MnRbCsCl$_4$Br$_2$ in No. 119; DFT (PBEsol); volume: 28.8 Å³/atom
Ta$_2$Li$_2$Se$_3$S in No. 156; DD-r²SCANH; theoretical band gap: 1.11 eV